First-principles data

| crystal | symmetry | system | functional | remark | maximum power factor divided by relaxation time at 300 K [×10¹⁰ W/(m K² s)] | maximum power factor divided by relaxation time at 600 K [×10¹⁰ W/(m K² s)] | maximum power factor divided by relaxation time at 900 K [×10¹⁰ W/(m K² s)] |
|---|---|---|---|---|---|---|---|
| orthorhombic In4 S3 | Pnnm, orthorhombic | conduction-band electrons | HSE06 with spin–orbit coupling | - | 6.0 | 19 | 34 |
| orthorhombic Al2 N2 O3 Si1 Sr1 | P212121, orthorhombic | conduction-band electrons | r²SCAN with spin–orbit coupling | - | 2.6 | 7.2 | 13 |
| monoclinic barium tetrafluoroborate (Ba(BF4)2) | C2/m, monoclinic | positive charge carriers (holes) | HSE06 with spin–orbit coupling | The holes are so heavy that they may hop rather than move in bands, which the calculation assumes | 6.6 | 8.2 | 9.3 |
| fluorite cadmium fluoride | - | positive charge carriers (holes) | HSE06 with spin–orbit coupling | - | 42 | 61 | 66 |